Crystal  Symmetry  Functional  Energy of formation [eV per atom]
BaGa2Sn2  I4/mmm, No. 139  r2SCAN meta-GGA  -0.4
CuHgPuO5  C2/c, No. 15  r2SCAN meta-GGA  -1.5
Ce3O3S2  Pnma, No. 62  r2SCAN meta-GGA  -3.3
Mn2IrGe  P4/mmm  r2SCAN meta-GGA  -0.3
ScPdGe  P-6m2, No. 187  r2SCAN meta-GGA  -0.9
Y4PSe3  I4/mmm  r2SCAN meta-GGA  -2.0
Am2Br5  P21/m, No. 11  r2SCAN+rVV10  -2.0
Pd8Pt2Ge  C2/m, No. 12  r2SCAN meta-GGA  -0.1
Mg2HgCdSe4  I-42m  r2SCAN+rVV10  -1.0
Ba3Pd2In9  Immm, No. 71  r2SCAN meta-GGA  -0.6
Y8SiTe4Se3  R-3m, No. 166  r2SCAN+rVV10  -1.7
CuAu6Zn5  Cmmm  r2SCAN meta-GGA  -0.2
Sr2Pd4PtBi3  P-4m2, No. 115  r2SCAN meta-GGA  -0.6
Na5AgAs2  P63/mmc  r2SCAN+rVV10  -0.5
Zr2Mn3Fe  C2, No. 5  r2SCAN meta-GGA  -0.1
CsRb2RuF6  Pmmn, No. 59  r2SCAN meta-GGA  -2.6
C5H4NO3PSn  P21/c, No. 14  r2SCAN+rVV10  -0.6
ScCu3Si2  Immm, No. 71  r2SCAN meta-GGA  -0.4
AgCuF3  Imma, No. 74  r2SCAN meta-GGA  -1.6
MgRh2In  P4/mmm  r2SCAN meta-GGA  -0.6
FrGdHgSe3  Cmcm, No. 63  r2SCAN+rVV10  -1.4
BaCo2AsP  I4mm, No. 107  r2SCAN meta-GGA  -0.7
ordered RbBr0.4Cl0.6  C2/m, No. 12  r2SCAN+rVV10  -2.1
NiPd4  I4/mmm, No. 139  r2SCAN meta-GGA  0.0
LaRhBi3  Pbcm, No. 57  r2SCAN+rVV10  -0.6
ordered Rb2Te0.5S0.5  P4/mmm, No. 123  r2SCAN+rVV10  -1.2
Cs2AgMg2F7  I4/mmm, No. 139  r2SCAN meta-GGA  -3.1
K3I2Br  Immm  r2SCAN+rVV10  -1.8
Li3Ce2HfS6  C2/m, No. 12  r2SCAN meta-GGA  -1.9
La4RhTe3  P2/c, No. 13  r2SCAN+rVV10  -1.5
NaLi3Np2Se6  C2/m, No. 12  r2SCAN meta-GGA  -1.5
BaMg30CoO32  P4/mmm, No. 123  r2SCAN+U  -2.9